Simulation summary

Task: estimate the PBEsol result for cubic KBaHgBi (F-43m).
Answer: elastic stiffness coefficient c<sub>44</sub> 17.57 GPa, ν<sub>H</sub> 0.243, polycrystalline P-wave velocity 2.540 km s⁻¹, transverse sound velocity v<sub>t</sub> of the polycrystalline aggregate 1.479 km s⁻¹ and Debye temperature Θ<sub>D</sub> from the average sound velocity 148.9 K

Q: What does PET-OMAD-S (machine-learned potential) give for Y2ScRh3 (P4/mmm)?
A: The formation energy per atom is -0.86 eV/atom.